{"formula": "a-InGaO (In:Ga = 1:5)", "case": "O atom (bonded to 1 In and 2 Ga; 2.98 Å from the defect) at interstitial H (charge -1; as H on metal; nearest metals Ga at 1.5 Å, Ga at 2.6 Å, Ga at 2.7 Å, In at 2.8 Å and Ga at 3.1 Å)", "xc": "LAK on r2SCAN geometries", "remark": "such values missed their lab check; a learned potential made the glass; usually not the lowest form at this charge; includes a lasting rearrangement of the glass; the sign means little, as η is near 1", "¹⁷O quadrupolar coupling constant C_Q [MHz]": -2.66}